At the r²SCAN level, the (10-11) surface of SrO in P63/mmc (6.0 Å film) shows a γ_surf of 1.0 J/m^2.
At the r²SCAN level, a Cl2H3Rb5(010) slab in C2/m, #12 (6.5 Å film) (remark: doubtful: the cells may differ in a second way, such as a distortion that only some of them made, so their differences needn't come from the stated change) shows a γ_surf of 0.3 J/m^2.
At the PET-OMat-S (machine-learned potential) level, a (10-10) slab of Mg-Zr-Al compound MgZrAl in P-62m, #189 (13.6 Å film) shows a γ_surf of 1.4 J/m^2.
At the DFT-LDA level, the (11-20) surface of ZnSn2Bi in R3m (4.4 Å film) (remark: doubtful: it includes the strain energy of another functional's geometry) shows a γ_surf of 0.5 J/m^2.
According to DFT-LDA, the (001) surface of CoSn4 in I41/acd (5.8 Å film) (remark: doubtful: it includes the strain energy of another functional's geometry) has a γ_surf of 0.6 J/m^2.
According to HSE, the (001) surface of Zr6NO2 in Pnnm (19.4 Å film) (remark: doubtful: it includes the strain energy of another functional's geometry) has a γ_surf of 1.8 J/m^2.
At the optB88-vdW level, a (001) slab of calcium silver nitride (Ca2AgN) in Cmcm, #63 (14.6 Å film) (remark: doubtful: it includes the strain energy of another functional's geometry) shows a γ_surf of 0.7 J/m^2.
According to r²SCAN, a (0001) slab of V-Co compound VCo3 in R-3m, #166 (8.0 Å film) (remark: doubtful) has a γ_surf of 2.0 J/m^2.
At the r²SCAN level, a (010) slab of calcium silver zinc fluoride (CaAg2ZnF8) in C2/m, #12 (6.9 Å film) shows a γ_surf of 0.4 J/m^2.
According to HSE, a (110) slab of Nb-Ga compound NbGa in I4_1/amd, #141 (7.7 Å film) (remark: doubtful: it includes the strain energy of another functional's geometry) has a γ_surf of 1.8 J/m^2.
According to WC, a (010) slab of magnesium cadmium sulfide (MgCdS2) in Pna2_1, #33 (12.2 Å film) (remark: doubtful: it includes the strain energy of another functional's geometry) has a γ_surf of 0.5 J/m^2.
According to GAM, an OS2Y2(001) slab in P2_1/c, #14 (13.4 Å film) (remark: doubtful: it includes the strain energy of another functional's geometry) has a γ_surf of 0.7 J/m^2.
According to GGA-PBEsol, a Ce2F4Se(10-11) slab in R-3m, #166 (7.0 Å film) has a γ_surf of 0.9 J/m^2.
According to HSE, a FPRuSr(100) slab in P4/nmm, #129 (14.0 Å film) (remark: doubtful: it includes the strain energy of another functional's geometry) has a γ_surf of 1.3 J/m^2.
According to PET-OMAD-S (machine-learned potential), the (100) surface of KAgInCl6 in C2 (6.9 Å film) has a γ_surf of 0.1 J/m^2.
At the HSE level, a (010) slab of Pd-Au compound Pd4Au3 in Immm, #71 (5.9 Å film) (remark: doubtful: it includes the strain energy of another functional's geometry) shows a γ_surf of 1.4 J/m^2.
At the HSE level, the (110) surface of WFe2Al in P4/mmm (16.1 Å film) (remark: doubtful: it includes the strain energy of another functional's geometry) shows a γ_surf of 2.6 J/m^2.
According to PET-OMat-S (machine-learned potential), a (110) slab of Ta-W-Mo compound TaW2Mo in F-43m, #216 (11.2 Å film) has a γ_surf of 3.0 J/m^2.
According to SCAN, a (010) slab of calcium arsenide (CaAs2) in P2_1/m, #11 (7.5 Å film) (remark: doubtful: it includes the strain energy of another functional's geometry) has a γ_surf of 0.7 J/m^2.
At the r²SCAN level, a (10-10) slab of Hf-Pd-Al compound HfPd3Al2 in P-3m1, #164 (11.5 Å film) shows a γ_surf of 1.8 J/m^2.
At the rMS-RPBEl level, a LaSSeTl(11-20) slab in R3m, #160 (8.6 Å film) (remark: doubtful: it includes the strain energy of another functional's geometry) shows a γ_surf of 0.4 J/m^2.
According to PET-OMat-S (machine-learned potential), the (010) surface of Zr2Ta2MoC5 in Imm2 (4.5 Å film) has a γ_surf of 1.4 J/m^2.
At the HSE level, a (001) slab of lanthanum tungsten nitride (La2WN4) in Fddd, #70 (13.1 Å film) shows a γ_surf of 1.0 J/m^2.
According to r²SCAN, a (100) slab of copper cadmium indium sulfide (CuCd2InS4) in I-42m, #121 (11.3 Å film) has a γ_surf of 1.0 J/m^2.